First-principles data

CdIn3GeN5 in P21, (001) surface by r²SCAN => surface energy 1.49 J/m2
TaW2Mo in P1, (101) surface by r²SCAN => surface energy 3.61 J/m2
TlFe(CO3)(SeO3) in R3, (01-18) surface by r2SCAN+U+rVV10 => surface energy 0.35 J/m2
Lu3Mg2GaGe2O12 in I4_1/a, (001) surface by r²SCAN (remark: may be polar) => surface energy 2.05 J/m2